| crystal | symmetry | theory | result |
|---|---|---|---|
| MoFeP₂ | #194 | r²SCAN | bulk modulus K 189 GPa |
| Fe₅RhSi₂ | #115 | r²SCAN | largest site-resolved magnetic moment 2.82 μ_B; magnetic polarization J 1.48 T; absolute value of the spin polarization at EF 23 %; magnetic energy difference ΔE = E_other − EFM (lowest-energy other order) 88 meV per magnetic atom |